PBE+D3 predicts that a sheet of Sb2SeTe2 (-3% biaxial strain in its plane) has an energy relative to the unstrained cell of 15.22 meV/atom and a mean in-plane stress, positive in tension of -2.791 N/m.